Q: What does r2SCAN+rVV10 give for C13H18Cl2FeN4O (P1, no. 1)?
A: The electron DOS effective mass is 10 m0, the effective DOS N_c (T = 300 K) is 7.9e+20 cm^-3, the energy difference from the first conduction band to the next with the same spin is 0.08 eV, the ΔE from CBM to opposite-spin CBM is 0.35 eV, the hole density-of-states effective mass is 13 m0 and the effective density of states in the valence band at 300 K is 1.1e+21 cm^-3.

Q: What does r2SCAN+U give for MgNiCrO(PO4)2 (Pnma)?
A: The electron DOS effective mass is 9.1 m0, the effective DOS N_c (T = 300 K) is 6.8e+20 cm^-3, the energy difference from the first conduction band to the next with the same spin is 0.00 eV, the ΔE from CBM to opposite-spin CBM is 1.80 eV, the m_h is 4.9 m0 and the hole density-of-states effective mass is 4.4 m0.

Task: estimate the r2SCAN+rVV10 result for beryllium telluride (P-3m1, no. 164).
Answer: electron DOS effective mass 2.0 m0, effective DOS N_c (T = 300 K) 7.3e+19 cm^-3, ΔE to next CB 0.69 eV, m_h 0.66 m0, hole density-of-states effective mass 1.3 m0 and effective density of states in the valence band at 300 K 3.7e+19 cm^-3

Q: What does r2SCAN+rVV10 give for C9H17NO3 (P-1, no. 2)?
A: The electron DOS effective mass is 6.4 m0, the effective DOS N_c (T = 300 K) is 4.1e+20 cm^-3, the ΔE to next CB is 0.13 eV, the m_h is 15 m0, the hole density-of-states effective mass is 11 m0 and the effective density of states in the valence band at 300 K is 9e+20 cm^-3.